Simulation summary

## Ga3SbN3As in P3m1
DFT-r2SCAN results
density of states within about 0.2 eV of the Fermi level: 0.112 states/eV per atom